DFT results

PBEsol gives Se on the Te site (SeTe) in InTe (space group I4/mcm) (1/16 substitution) (remark: doubtful) a substitution energy of -0.26 eV. PBE predicts that Si substituting for Ga in In5Ga2AlSb8 (space group Amm2) (1 in 4) (remark: doubtful) has a substitution energy of 1.09 eV. PBE+D3(BJ) predicts that Sb substituting for Se in WVS2Se2 (space group P-6m2) (1 in 8) has a substitution energy of 1.50 eV. PET-MAD-S 1.6 (machine-learned potential) gives As on the Si site (AsSi) (next to 3 Mo, 5 Si and 2 W) in W$_{2}$MoSi$_{6}$ (space group C2/m) (1/18 substitution) a substitution energy of 0.96 eV. PBE predicts that Al on the Mg site (AlMg) (site 1 of 3) in CaMg$_{7}$Si$_{4}$ (space group P$\bar{4}$3m) (1/14 substitution) (remark: doubtful) has a substitution energy of 0.58 eV. PBEsol predicts that Bi on the Te site (BiTe) in Ca$_{3}$CTe (space group Pm$\bar{3}$m) (1/7 substitution) (remark: doubtful: it includes the strain energy of another functional's geometry) has a substitution energy of 0.56 eV. LDA gives Se on the N site (SeN) in HfZrCN (space group P3m1) (1/9 substitution) a substitution energy of 4.00 eV. MACE-MPA-0 (machine-learned potential) predicts that S on the Br site (SBr) in Mg$_{3}$F$_{2}$Br$_{4}$ (space group I4/mmm) (1/16 substitution) has a substitution energy of 1.58 eV. PBEsol predicts that Nb on the Mo site (NbMo) in MoN$_{2}$ (space group P6$_{3}$/mmc) (1/8 substitution) has a substitution energy of -0.35 eV. MACE-MPA-0 (machine-learned potential) gives Bi substituting for Te in MoSeTe (space group P63mc) (1 in 8) (remark: doubtful: it includes the strain energy of another functional's geometry) a substitution energy of 1.09 eV. PBE+D3(BJ) predicts that Sb on the Te site (SbTe) (site 1 of 4) in ZrGeTe$_{4}$ (space group Cmc2$_{1}$) (1/24 substitution) has a substitution energy of 0.68 eV. PET-OMat-S (machine-learned potential) gives Al on the Pb site (AlPb) (site 3 of 3) in Pb$_{5}$SnSe$_{6}$ (space group P2/m) (1/10 substitution) a substitution energy of 0.32 eV. r2SCAN predicts that Pb substituting for Ga in zinc-blende GaP (space group F-43m) (1 in 16) (remark: doubtful: it includes the strain energy of another functional's geometry) has a substitution energy of 2.47 eV. PBEsol predicts that Ta substituting for Zr in ZrCoNiSi2 (space group I-4m2) (1 in 5) has a substitution energy of 1.63 eV. BLYP+D3 gives In substituting for Cd (next to 3 S and 1 Se) in Cd2SSe (space group P3m1) (1 in 18) (remark: doubtful: it includes the strain energy of another functional's geometry) a substitution energy of 0.39 eV. PBE predicts that C on the N site (CN) in Ga$_{2}$NP (space group P$\bar{4}$m2) (1/8 substitution) (remark: doubtful: it includes the strain energy of another functional's geometry) has a substitution energy of 1.91 eV. MACE-MPA-0 (machine-learned potential) gives Cd on the In site (CdIn) (site 1 of 2) in InGaP$_{2}$ (space group R3m) (1/8 substitution) a substitution energy of 0.18 eV. PBE predicts that Ti substituting for Nb (site 3 of 5) in Nb5C2N3 (space group Cm) (1 in 15) has a substitution energy of 0.00 eV. PBEsol+D3 gives substitutional I (ISe) in gray Se (1/27 substitution) (remark: doubtful: it includes the strain energy of another functional's geometry) a substitution energy of 0.57 eV. MACE-MPA-0 (machine-learned potential) predicts that Se on the As site (SeAs) in Tl$_{3}$AsS$_{3}$ (space group R3m) (1/4 substitution) has a substitution energy of 1.21 eV. PBEsol gives Zn substituting for Ga in Ag3Ga (space group Pm-3m) (1 in 8) a substitution energy of -0.11 eV. PET-OMat-S (machine-learned potential) gives Ti on the Cr site (TiCr) in Cr$_{3}$Si (space group Pm$\bar{3}$n) (1/24 substitution) a substitution energy of -0.20 eV. PET-OMat-S (machine-learned potential) gives Se on the S site (SeS) (next to 1 Cd and 3 Mg) in MgCdS$_{2}$ (space group P3m1) (1/18 substitution) a substitution energy of 0.26 eV. PBEsol gives Pb substituting for Ga in wurtzite GaN (space group P63mc) (1 in 18) a substitution energy of 4.24 eV.